Compound, Symmetry, System, Theory, Remark, Result
HgInGa4Se8, P-42m, -, optB86b-vdW, -, average DOS within approximately ±0.4 eV of the Fermi level 0.287 states/eV per atom
triclinic C14H10N4Se4, P-1, -, rVV10, -, average DOS within approximately ±0.4 eV of the Fermi level 0.134 states/eV per atom
InSb4S7, P-3m1, -, vdW-DF2, -, average DOS within approximately ±0.4 eV of the Fermi level 0.240 states/eV per atom
orthorhombic Ni3Fe8Mn, Pmmm, -, HSE03, -, average DOS within approximately ±0.4 eV of the Fermi level 0.296 states/eV per atom; degree of spin polarisation around E_F -16.17 %; largest atomic spin magnetic moment 4.009 μB
rhombohedral Al9CoRuNb, R3, -, DFT (r2SCAN), -, average DOS within approximately ±0.4 eV of the Fermi level 0.418 states/eV per atom; degree of spin polarisation around E_F -26.42 %; largest atomic spin magnetic moment 1.506 μB
VS3, P-1, -, optB88-vdW, -, average DOS within approximately ±0.4 eV of the Fermi level 0.313 states/eV per atom; largest atomic spin magnetic moment 1.029 μB
Co8Fe4Si3Ge, Pm-3m, -, r²SCAN-L, -, average DOS within approximately ±0.4 eV of the Fermi level 0.808 states/eV per atom; degree of spin polarisation around E_F -56.71 %; largest atomic spin magnetic moment 2.953 μB
tetragonal GaAlV6, P-4m2, -, MS-PBEl, -, average DOS within approximately ±0.4 eV of the Fermi level 1.249 states/eV per atom; degree of spin polarisation around E_F -9.29 %; largest atomic spin magnetic moment 0.499 μB
monoclinic Ga3B5N6Sb2, Pm, at 7.5 GPa, BEEF-vdW, -, average DOS within approximately ±0.4 eV of the Fermi level 0.136 states/eV per atom
trigonal Re2Sn2Se5Te3, P3m1, at 4 GPa, r²SCAN+rVV10, "doubtful: the average over energy may be far from the value at the Fermi level itself, and can even change the other way", average DOS within approximately ±0.4 eV of the Fermi level 0.533 states/eV per atom
monoclinic WMoV4Ti2Ge4, Cm, -, r²SCAN+SOC, -, average DOS within approximately ±0.4 eV of the Fermi level 0.637 states/eV per atom
Ca3MnBi2O9, P-3m1, -, hybrid DFT (HSE06), -, average DOS within approximately ±0.4 eV of the Fermi level 0.070 states/eV per atom; degree of spin polarisation around E_F 9.50 %; largest atomic spin magnetic moment 3.076 μB
hexagonal CaBaSi4, P6/mmm, -, DFT-LDA, -, average DOS within approximately ±0.4 eV of the Fermi level 0.496 states/eV per atom
tetragonal AgMn3Ti8, P4/mmm, -, WC, -, average DOS within approximately ±0.4 eV of the Fermi level 1.234 states/eV per atom
Sn5S6Te4, P3m1, +0.8% biaxial strain in the (0001) plane, TM, -, average DOS within approximately ±0.4 eV of the Fermi level 0.257 states/eV per atom
trigonal PdCoIr2Si2, P3m1, -, DFT (PBEsol), -, average DOS within approximately ±0.4 eV of the Fermi level 0.648 states/eV per atom; degree of spin polarisation around E_F -25.08 %; largest atomic spin magnetic moment 1.082 μB
tetragonal Ti3Y5N8, I4/mmm, C2/m order with 58% unlike pairs, hybrid DFT (HSE06), -, average DOS within approximately ±0.4 eV of the Fermi level 0.216 states/eV per atom
tetragonal Ta4BaO6, P4/mmm, -, WC, -, average DOS within approximately ±0.4 eV of the Fermi level 0.208 states/eV per atom
orthorhombic Al4Pt9Ni3, Amm2, on the lattice of Pd3Pt9Al4, DFT (r2SCAN), -, average DOS within approximately ±0.4 eV of the Fermi level 0.708 states/eV per atom
monoclinic Al2Zn2Ti2Hf, C2/m, +1.5% biaxial strain in the (001) plane, DFT (PBEsol), -, average DOS within approximately ±0.4 eV of the Fermi level 0.760 states/eV per atom; strain energy per atom 4.786 meV per atom; ⟨σ_∥⟩ (tension positive) 3.139 GPa
monoclinic PtNi3Ca8, Pm, -, LAK, -, average DOS within approximately ±0.4 eV of the Fermi level 0.699 states/eV per atom
monoclinic Y5LaAs6, C2/m, -2% biaxial strain in the (010) plane, DFT (PBEsol), -, average DOS within approximately ±0.4 eV of the Fermi level 0.145 states/eV per atom; strain energy per atom 10.14 meV per atom; ⟨σ_∥⟩ (tension positive) -3.422 GPa
tetragonal Cu2PdFe, I-4m2, spins up-up-down, DFT-LDA, -, average DOS within approximately ±0.4 eV of the Fermi level 0.837 states/eV per atom; degree of spin polarisation around E_F -19.08 %; largest atomic spin magnetic moment 2.777 μB; ΔE vs. the FM-start solution 66.09 meV per Fe atom
trigonal ZrTi4Te10, P-3m1, -, r²SCAN+D3(BJ), -, average DOS within approximately ±0.4 eV of the Fermi level 0.450 states/eV per atom